Calculated properties

With DFT (PBE), we obtain for Ag3Cu2NiSn2 intermetallic (R3m) (at 12 GPa) a density of states within about 0.2 eV of the Fermi level of 0.332 states/eV per atom.